| Formula | Space group | Method | Calculated energy gap [eV] |
|---|---|---|---|
| Co3(PO4)2(OH)2 | P-1 | r2SCAN+U | 1.07 |
| Be1 Mg2 P2 | P3m1, No. 156 | LAK | 2.03 |
| Ca1 O4 Sr1 | I41/a, No. 88 | DFT-HSE06 | 5.28 |
| Co1 Cs1 F6 K1 | F-43m, No. 216 | DFT-HSE06 | 3.86 |
| As2 Li2 Sr1 | P21/m, No. 11 | DFT-HSE06 | 0.00 |
| Li1 Mg1 O2 Rb1 | C2/m, No. 12 | evGW0 | 6.54 |
| Ge2SiO6 | C2 | r2SCANh | 5.88 |
| Br6 Gd1 In2 Na1 | C2, No. 5 | DFT-r2SCAN | 2.27 |
| Ag1 C2 N2 Rb3 | P-3m1, No. 164 | DFT-HSE06 | 2.87 |
| Ca3MgSi2O8 | P21/c | DFT-r2SCAN | 5.83 |
| Cs2AgBSe4 | P-1 | DFT-HSE06 | 2.51 |
| Rh3 Ru4 Sc8 | Pm-3m, No. 221 | DFT-PBE | 0.00 |